r2SCAN+rVV10 gives adsorbed Mn cluster of size n = 6 on Ti(0001) (minimum-energy configuration found, non-reacted with the surface) (remark: this method missed its lab check; rests on an intact structure that is metastable against reacting with the surface; the slab's magnetism may be an artefact; a cluster changed between flat and heaped in this method; its magnetic state differs between methods) a dissociation energy into adsorbed 4-atom and 2-atom clusters of 0.51 eV and a dissociation energy into adsorbed 3-atom and 3-atom clusters of 0.38 eV. HSE06+D3(BJ)//r2SCAN+rVV10 gives a 6-atom Mg cluster on Si(100)-(2×1), with one H on each dimer atom (lowest form found, unreacted with the surface) (remark: the same calculation in r2SCAN+rVV10 missed its lab check; includes a change of depth between the clusters; a larger cell may hold a lower, longer shape; rests on an intact structure that is metastable against reacting with the surface) a dissociation energy into adsorbed 4-atom and 2-atom clusters of 0.26 eV.